| formula | system | functional | remark | result |
|---|---|---|---|---|
| bare W(110) | ZrCl4 adsorbed on a full inhibitor layer of aniline (bound by aniline → C6H6N* + ½ H2; 2.7 per nm²), less one molecule per cell,, 1.48 nm² cell | transition-state theory on optB88-vdW//r2SCAN+rVV10 | not checked against measurements; with estimated vibrations | Arrhenius parameter E_a of molecular desorption at 250 °C 2.62 eV; common logarithm of k_des in s⁻¹ for the molecularly adsorbed species leaving intact at 150 °C -13.6; common logarithm of k_des in s⁻¹ for the molecularly adsorbed species leaving intact at 250 °C -7.6; common logarithm of k_des in s⁻¹ for the molecularly adsorbed species leaving intact at 350 °C -3.5 |
| Cl-covered m-HfO₂(-111) (terminal: 2.3 nm⁻², bridging: 6.9 nm⁻²) | MoO2Cl2 adsorbed, 1.31 nm² surface unit cell, gas-phase pressure of 10 Pa | transition-state theory on rev-vdW-DF2//r2SCAN+rVV10 | not checked against measurements; includes the strain of a crowded layer | log10(equilibrium coverage) of the molecularly adsorbed species at 250 °C, as a fraction of sites and with reactions neglected -9.8 |
| non-crystalline SiO₂ with 4.1 surface OH groups per square nanometer | bis(hexafluoroacetylacetonato)copper adsorbed on a full inhibitor layer of (dimethylamino)trimethylsilane (bound by SiMe3(NMe2) + H* → SiC3H9* + C2H7N; 2.8 per nm²), less one molecule per cell,, slab cell with a surface area of 1.45 nm² | ωB97M-V//r2SCAN+rVV10 | not checked against measurements; one patch of a glass that a learned potential made; the slab has a lower form | molecular ΔE_ads (negative for binding) -1.03 eV |
| bare Cu(111) | HfCl4 adsorbed on a full inhibitor layer of imidazole (bound by imidazole → C3H3N2* + ½ H2; 6.1 per nm²), less one molecule per cell,, 1.48 nm² cell | r2SCAN+rVV10 | - | minimum interatomic distance between Cl of the adsorbed molecule and H of the inhibitor layer 2.51 Å; minimum interatomic distance between Hf of the adsorbed molecule and C of the inhibitor layer 2.49 Å; elevation of the precursor's Hf above the highest non-hydrogen atom of the undisturbed layer 1.5 Å; net Bader charge of the adsorbed molecule -0.19 e |
| bare NiSi(010), in the setting Pnma, whose b is the shortest axis | reaction Ru(EtCp)2 → C14H17Ru* + H* (by C-H scission; Ru(EtCp)2 = bis(ethylcyclopentadienyl)ruthenium) at a full inhibitor layer of aniline (bound by aniline → C6H6N* + H*; 2.7 per nm²), less one molecule per cell,, 1.13 nm² cell | r2SCAN+rVV10 | not checked against measurements; crowded by its periodic images; the slab has a lower form | transition-state energy relative to the adsorbed state 1.39 eV |
| bare TiN(100) | reaction Ru(tmm)(CO)3 → Ru(tmm)(CO)2* + CO* (Ru(tmm)(CO)3 = tricarbonyl(trimethylenemethane)ruthenium) at a full inhibitor layer of p-toluidine (bound by toluidine → C7H8N* + ½ H2; 5.6 per nm²), less one molecule per cell,, 1.78 nm² cell | rev-vdW-DF2//r2SCAN+rVV10 | not checked against measurements; from a constrained structure, not a true saddle | energy of the transition state with respect to the separated reactants 4.68 eV; transition-state destabilization by the inhibitor (positive if raised), inhibited minus uninhibited surface at their respective best sites 4.98 eV |
| bare Mo(110) | reaction C2F3O* → CF3* + CO* at a full inhibitor layer of CF3COOH (bound by CF3COOH → C2OF3* + O* + ½ H2; 3.9 per nm²), 1.54 nm² cell | transition-state theory on r2SCAN+rVV10 | this method missed its lab check on layers' densities and losses; faster ways of decomposing weren't searched; the product can fall back, so it assumes a further step that takes 1 s; the products may lie far above their lowest places; with estimated vibrations | log10(net TOF / s⁻¹) at 150 °C, without competing reactions -15.9 |
| Ru(0001)-(2×2)-O (0.25 ML, hcp sites) | reaction HfCl4 → HfCl3* + Cl* at a full inhibitor layer of (dimethylamino)trimethylsilane (bound by SiMe3(NMe2) → SiC3H9* + C2H6N*; 1.1 per nm²), less one molecule per cell,, slab cell with a surface area of 1.76 nm² | optB88-vdW//r2SCAN+rVV10 | not checked against measurements | energy of the transition state with respect to the separated reactants -2.12 eV; transition-state energy relative to the adsorbed state 0.47 eV; transition-state destabilization by the inhibitor (positive if raised), inhibited minus uninhibited surface at their respective best sites -0.22 eV; ΔE, separated reactants → adsorbed products -2.33 eV |
| Si(100)-(2×1), with one H on each dimer atom, carrying the product of Si-H* + Mo(NMe2)4 → Si-Mo(NMe2)3* + HNMe2 | reaction Mo(NMe2)3* + H2 → MoH(NMe2)2* + HNMe2, 1.18 nm² surface unit cell, gas-phase pressure of 10 Pa | transition-state theory on optB88-vdW//r2SCAN+rVV10 | not checked against measurements; the precursor's own reaction is doubtful | E_a,des of the gaseous product at 250 °C (Arrhenius) 0.61 eV; log10 of the first-order rate constant for desorption of the gaseous product in s⁻¹ at 250 °C 11.3 |
| amorphous MoO₃ slab with a surface OH density of 4.1 per nm², modeling the native oxide on molybdenum | reaction [C2H3O2]* + MoCl5 → Cl* + [C2H3O2]MoCl4* at a full inhibitor layer of acetic acid (bound by AcOH + OH* → C2H3O2* + H2O; 4.1 per nm²), slab cell with a surface area of 1.46 nm² | r2SCAN+rVV10 | not checked against measurements; a structure isn't fully relaxed; one patch of a glass that a learned potential made; the reference layer relaxed to a lower form | ΔE, separated reactants → adsorbed products -1.08 eV |
| pristine Pt(111) | reaction C6H9* + H2O → hexyne + OH* at a full inhibitor layer of 3-hexyne (bound by hexyne → C6H9* + ½ H2; 3.0 per nm²), slab cell with a surface area of 1.67 nm² | RPBE//r2SCAN+rVV10 | r2SCAN+rVV10 missed its lab check on layers' densities and losses | transition-state energy relative to the adsorbed state 2.18 eV; energy of the transition state with respect to the separated reactants 2.29 eV; ΔE, separated reactants → adsorbed products 1.10 eV; net reaction energy with reactants and products at infinite separation 0.42 eV; E_des of the gaseous product -0.68 eV |
| Cu₂O(100) with a bridging-OH density of 5.6 nm⁻² (copper native-oxide model), holding the O-MoO₂Br* left when MoO₂Br₂ reacts with O-H* and releases HBr | reaction MoO2Br* + H2 → MoHOBr(OH)*, slab cell with a surface area of 1.43 nm² | r2SCAN+rVV10 | not checked against measurements; the path was followed in a higher electronic state | ΔE, separated reactants → adsorbed products 0.17 eV |